Calculated properties

Crystal & Case & Functional & Remark & Result \\
\hline
reaction Rh(MeCp)(chd)* + O* → Rh(cyclo[C(CH2)CHCHCHCH])(chd)* + OH* on Rh(100) & chd: 1,3-cyclohexadiene & harmonic transition-state theory on optB88-vdW//rev-vdW-DF2 & the same calculation in rev-vdW-DF2 missed its lab check on barriers; an adsorbed state has a lower form, perhaps behind a barrier & log10 of the forward rate constant in s⁻¹ at 200 °C, per site at unit coverages 4.6; log10 of the forward rate constant in s⁻¹ at 300 °C, per site at unit coverages 5.9; log10 of the forward rate constant in s⁻¹ at 400 °C, per site at unit coverages 6.8 \\
reaction HfHCpN* → HfH(Cp)* + N* on Hf/N-terminated HfN(100) & - & harmonic transition-state theory on RPBE//rev-vdW-DF2 & - & log10(k$_1$/s⁻¹), forward step, T = 200 °C -14.7; log10(k$_1$/s⁻¹), forward step, T = 300 °C -9.9; log10(k$_1$/s⁻¹), forward step, T = 400 °C -6.6; log10 of the reverse rate constant in s⁻¹ at 300 °C, per site at unit coverages 12.0 \\
H$_2$(ads) → 2 H(ads) on Al-terminated Al$_3$Ta(110), Al precoverage 17.2 nm⁻² & periodic surface cell of 1.4 square nanometres & harmonic transition-state theory on rev-vdW-DF2 & this method missed its lab check on clean surfaces' barriers; a stray imaginary mode, so a lower structure may lie near & log10(k$_1$/s⁻¹), forward step, T = 200 °C -1.2; log10(k$_1$/s⁻¹), forward step, T = 300 °C 0.7; log10(k$_1$/s⁻¹), forward step, T = 400 °C 2.0 \\
CH$_3$NCH$_2$* → CH$_3$N* + CH$_2$* on the Al/Cu-terminated θ-CuAl$_2$(101) surface & - & harmonic transition-state theory on r2SCAN+rVV10//rev-vdW-DF2 & the same calculation in rev-vdW-DF2 missed its lab check on barriers & log10(k$_1$/s⁻¹), forward step, T = 200 °C -1.8; log10(k$_1$/s⁻¹), forward step, T = 300 °C 0.9; log10(k$_1$/s⁻¹), forward step, T = 400 °C 2.8; log10 of the reverse rate constant in s⁻¹ at 300 °C, per site at unit coverages -2.6; base-10 logarithm of the reactive sticking coefficient at 300 °C -2.0 \\
reaction Cu(Cp)* → Cu(cyclo[CCHCHCHCH])* + H* on Cu(111) & - & harmonic transition-state theory on r2SCAN+rVV10//rev-vdW-DF2 & the same calculation in rev-vdW-DF2 missed its lab check on barriers & log10(k$_1$/s⁻¹), forward step, T = 200 °C -1.3; log10(k$_1$/s⁻¹), forward step, T = 300 °C 1.2; log10(k$_1$/s⁻¹), forward step, T = 400 °C 3.0 \\
reaction Ru(C2H5)Cp(CO)2* → Ru(CH3CH)Cp(CO)2* + H* on Ru(10-15) precovered with 1.8 (Cp) per nm² & periodic surface cell of 1.69 square nanometres & harmonic transition-state theory on optB88-vdW//rev-vdW-DF2 & the same calculation in rev-vdW-DF2 missed its lab check on clean surfaces' barriers; the barrier may be far too high, as the path may not begin at the reactant's lowest pose; may be too fast, as any rise to the separated fragments isn't counted & log10(k$_1$/s⁻¹), forward step, T = 200 °C 8.1; log10(k$_1$/s⁻¹), forward step, T = 300 °C 8.9; log10(k$_1$/s⁻¹), forward step, T = 400 °C 9.4; log10(s$_r$) at 300 °C, with s$_r$ the reactive sticking coefficient without blocking by the layer 0.0 \\
SiC(CH$_3$)(NCH$_3$)$_2$* decomposition to Me-amd* and Si* over Ni(111) & Me-amd: N,N'-dimethylacetamidinate & harmonic transition-state theory on optB88-vdW//rev-vdW-DF2 & the same calculation in rev-vdW-DF2 missed its lab check on barriers; the saddle has no imaginary mode on a rigid slab & log10(k$_1$/s⁻¹), forward step, T = 200 °C 11.8; log10(k$_1$/s⁻¹), forward step, T = 300 °C 12.0; log10(k$_1$/s⁻¹), forward step, T = 400 °C 12.1; log10 of the reverse rate constant in s⁻¹ at 300 °C, per site at unit coverages -3.3 \\
reaction SiN(C(CH3)(NCH(CH3)2))(CH(CH3)2)* → iPr-amd* + Si* on Co/Si-terminated CoSi2(110) & iPr-amd: N,N'-diisopropylacetamidinate & harmonic transition-state theory on optB88-vdW//rev-vdW-DF2 & the same calculation in rev-vdW-DF2 missed its lab check on barriers & log10(k$_1$/s⁻¹), forward step, T = 200 °C 3.3; log10(k$_1$/s⁻¹), forward step, T = 300 °C 5.0; log10(k$_1$/s⁻¹), forward step, T = 400 °C 6.2; log10 of the reverse rate constant in s⁻¹ at 300 °C, per site at unit coverages 6.9 \\
the reaction Al(N(CH3)2)3* → Al(N(CH3)2)2* + N(CH3)2* on Al/Ru-terminated RuAl(110) & - & harmonic transition-state theory on RPBE//rev-vdW-DF2 & - & log10(k$_1$/s⁻¹), forward step, T = 200 °C 8.9; log10(k$_1$/s⁻¹), forward step, T = 300 °C 9.7; log10(k$_1$/s⁻¹), forward step, T = 400 °C 10.3; log10 of the reverse rate constant in s⁻¹ at 300 °C, per site at unit coverages 11.2; base-10 logarithm of the reactive sticking coefficient at 300 °C -5.0 \\
BH$_3$(ads) → BH$_2$(ads) + H(ads) on Mo(321) at a B precoverage of 16.2 nm⁻² & periodic surface cell of 1.11 square nanometres & harmonic transition-state theory on optB88-vdW//rev-vdW-DF2 & the same calculation in rev-vdW-DF2 missed its lab check on clean surfaces' barriers; the barrier may be too high, as the path starts above the reactants' lowest state; the surface itself rearranges; the layer rearranges into a higher form than its reference, and a lower one may exist; the search may have missed a lower arrangement of the layer & log10(k$_1$/s⁻¹), forward step, T = 200 °C 6.6; log10(k$_1$/s⁻¹), forward step, T = 300 °C 7.8; log10(k$_1$/s⁻¹), forward step, T = 400 °C 8.6; log10 of the reverse rate constant in s⁻¹ at 300 °C, per site at unit coverages 7.5; base-10 logarithm of the reactive sticking coefficient at 300 °C 0.0 \\
the reaction Ir(C2H4)2(Cp)* → Ir(C2H4)(Cp)* + C2H4* on Ir(111) precovered with 5.0 O per nm² & 1.61 nm² cell & harmonic transition-state theory on rev-vdW-DF2 & this method missed its lab check on clean surfaces' barriers; may be too fast, as any rise to the separated fragments isn't counted & log10(k$_1$/s⁻¹), forward step, T = 200 °C 1.1; log10(k$_1$/s⁻¹), forward step, T = 300 °C 3.5; log10(k$_1$/s⁻¹), forward step, T = 400 °C 5.2 \\
reaction HfCpCl3* + SiH3* → HfCpCl2* + SiH3Cl* on Si-terminated HfSi(210) (axes b < c < a) & - & harmonic transition-state theory on optB88-vdW//rev-vdW-DF2 & the same calculation in rev-vdW-DF2 missed its lab check on barriers & log10 of the forward rate constant in s⁻¹ at 200 °C, per site at unit coverages 4.2; log10 of the forward rate constant in s⁻¹ at 300 °C, per site at unit coverages 5.7; log10 of the forward rate constant in s⁻¹ at 400 °C, per site at unit coverages 6.8; log10 of the reverse rate constant in s⁻¹ at 300 °C, per site at unit coverages 6.5 \\
surface reaction CH$_3$N* → CH$_2$N* + H* over η2-CuAl(001) (Al/Cu termination, b < c < a setting) & - & harmonic transition-state theory on RPBE//rev-vdW-DF2 & - & log10(k$_1$/s⁻¹), forward step, T = 200 °C 8.8; log10(k$_1$/s⁻¹), forward step, T = 300 °C 9.4; log10(k$_1$/s⁻¹), forward step, T = 400 °C 9.9; log10 of the reverse rate constant in s⁻¹ at 300 °C, per site at unit coverages 10.0 \\
dissociation of adsorbed AlH$_3$I into AlH$_2$I* and H* on Al-terminated ZrAl$_3$(110) (D0₂₃ structure) & - & harmonic transition-state theory on optB88-vdW//rev-vdW-DF2 & the same calculation in rev-vdW-DF2 missed its lab check on barriers & log10(k$_1$/s⁻¹), forward step, T = 200 °C 12.3; log10(k$_1$/s⁻¹), forward step, T = 300 °C 12.4; log10(k$_1$/s⁻¹), forward step, T = 400 °C 12.6; log10 of the reverse rate constant in s⁻¹ at 300 °C, per site at unit coverages 10.6 \\
the reaction NHN* → N2* + H* on Pt(111) & - & harmonic transition-state theory on rev-vdW-DF2 & this method missed its lab check on barriers; the saddle is mainly another motion than the bond's breaking & log10(k$_1$/s⁻¹), forward step, T = 200 °C 6.1; log10(k$_1$/s⁻¹), forward step, T = 300 °C 7.5; log10(k$_1$/s⁻¹), forward step, T = 400 °C 8.4; log10 of the reverse rate constant in s⁻¹ at 300 °C, per site at unit coverages -3.7 \\
SiCl2CH2CHCH2* → SiClCH2CHCH2* + Cl* on the Ni/Si-terminated NiSi(010) surface (lattice parameters b < a < c) & - & harmonic transition-state theory on r2SCAN+rVV10//rev-vdW-DF2 & the same calculation in rev-vdW-DF2 missed its lab check on barriers & log10(k$_1$/s⁻¹), forward step, T = 200 °C 8.9; log10(k$_1$/s⁻¹), forward step, T = 300 °C 9.6; log10(k$_1$/s⁻¹), forward step, T = 400 °C 10.1; log10 of the reverse rate constant in s⁻¹ at 300 °C, per site at unit coverages 7.6 \\
Si$_2$H$_6$* dissociation to 2 SiH$_3$* on the Si termination of TaSi$_2$(10$\bar{1}$2), precovered with 15.7 F per nm² & periodic surface cell of 1.53 square nanometres & harmonic transition-state theory on r2SCAN+rVV10//rev-vdW-DF2 & the same calculation in rev-vdW-DF2 missed its lab check on clean surfaces' barriers; the surface itself rearranges; the layer rearranges into a lower form than its reference; it may split as it lands; the layer has a lower arrangement that the search missed; the barrier may be too high, as the path starts above the reactants' lowest state; counts from the reactant's rearranged layer; the top may be too high, as its layer is in a higher form than the reactant's; the search may have missed a lower arrangement of the layer; may include a further rebuilding of the surface; a lower path, on which other bonds change too, may exist & log10(k$_1$/s⁻¹), forward step, T = 200 °C -7.2; log10(k$_1$/s⁻¹), forward step, T = 300 °C -3.9; log10(k$_1$/s⁻¹), forward step, T = 400 °C -1.5 \\
reaction Al(CH3CH(CH2)CH3)3* → Al(CH3CH(CH2)CH3)2* + CH3CH(CH2)CH3* on Al/Ni-terminated NiAl(110) precovered with 1.2 iPr-amd per nm² & 1.64 nm² cell, iPr-amd: N,N'-diisopropylacetamidinate & harmonic transition-state theory on optB88-vdW//rev-vdW-DF2 & the same calculation in rev-vdW-DF2 missed its lab check on clean surfaces' barriers; it may split as it lands; getting through the layer probably has a higher barrier; may be too fast, as any rise to the separated fragments isn't counted & log10(k$_1$/s⁻¹), forward step, T = 200 °C 7.3; log10(k$_1$/s⁻¹), forward step, T = 300 °C 7.7; log10(k$_1$/s⁻¹), forward step, T = 400 °C 8.1 \\
SiH$_2$Br* → SiHBr* + H* on the Si-terminated Mo$_5$Si$_3$(110) surface & - & harmonic transition-state theory on r2SCAN+rVV10//rev-vdW-DF2 & the same calculation in rev-vdW-DF2 missed its lab check on barriers & log10(k$_1$/s⁻¹), forward step, T = 200 °C 5.2; log10(k$_1$/s⁻¹), forward step, T = 300 °C 6.6; log10(k$_1$/s⁻¹), forward step, T = 400 °C 7.7; log10 of the reverse rate constant in s⁻¹ at 300 °C, per site at unit coverages 5.5 \\
elementary step CHOH* → CH* + OH* over Mo/Si-terminated MoSi$_2$(110) (tetragonal phase) & - & harmonic transition-state theory on r2SCAN+rVV10//rev-vdW-DF2 & the same calculation in rev-vdW-DF2 missed its lab check on barriers & log10(k$_1$/s⁻¹), forward step, T = 200 °C 12.1; log10(k$_1$/s⁻¹), forward step, T = 300 °C 12.3; log10(k$_1$/s⁻¹), forward step, T = 400 °C 12.5; log10 of the reverse rate constant in s⁻¹ at 300 °C, per site at unit coverages -7.2 \\
the reaction SiH3I* → SiH2I* + H* on Sc/Si-terminated ScSi(010) (axes c < a < b) & - & harmonic transition-state theory on r2SCAN+rVV10//rev-vdW-DF2 & the same calculation in rev-vdW-DF2 missed its lab check on barriers; a pose with a barely broken bond is lower; the path may rise further; the barrier may be far too high, as the path may not begin at the reactant's lowest pose; it probably has a faster way to split; only an estimate, as no saddle converged & log10(k$_1$/s⁻¹), forward step, T = 200 °C -0.6; log10(k$_1$/s⁻¹), forward step, T = 300 °C 1.8; log10(k$_1$/s⁻¹), forward step, T = 400 °C 3.5 \\
the reaction Al(CH2CHCH2)I* → AlI* + CH2CHCH2* on Al-terminated Ni2Al3(10-11) & - & harmonic transition-state theory on r2SCAN+rVV10//rev-vdW-DF2 & the same calculation in rev-vdW-DF2 missed its lab check on barriers & log10(k$_1$/s⁻¹), forward step, T = 200 °C 4.3; log10(k$_1$/s⁻¹), forward step, T = 300 °C 5.9; log10(k$_1$/s⁻¹), forward step, T = 400 °C 7.1; log10 of the reverse rate constant in s⁻¹ at 300 °C, per site at unit coverages 4.6 \\
reaction HI* → H* + I* on Ru/Si-terminated CsCl-type RuSi(110) precovered with 5.1 I per nm² & periodic surface cell of 0.97 square nanometres & harmonic transition-state theory on optB88-vdW//rev-vdW-DF2 & the same calculation in rev-vdW-DF2 missed its lab check on clean surfaces' barriers & log10(k$_1$/s⁻¹), forward step, T = 200 °C 10.9; log10(k$_1$/s⁻¹), forward step, T = 300 °C 11.3; log10(k$_1$/s⁻¹), forward step, T = 400 °C 11.5 \\
SiHCl$_3$* → SiCl$_3$* + H* on the Ni-terminated (100) surface of δ-Ni$_2$Si (b < a < c setting) with 2.9 PF$_3$/nm² preadsorbed & periodic surface cell of 1.05 square nanometres & harmonic transition-state theory on r2SCAN+rVV10//rev-vdW-DF2 & the same calculation in rev-vdW-DF2 missed its lab check on clean surfaces' barriers; the layer rearranges into a higher form than its reference, and a lower one may exist; an adsorbed state may be short-lived; it may split as it lands & log10(k$_1$/s⁻¹), forward step, T = 200 °C 12.8; log10(k$_1$/s⁻¹), forward step, T = 300 °C 12.9; log10(k$_1$/s⁻¹), forward step, T = 400 °C 13.0 \\